Computed values

formula, symmetry, functional, cell volume per atom [A^3/atom]
Sn3GeO4, "Cm, monoclinic", rev-vdW-DF2, 17.2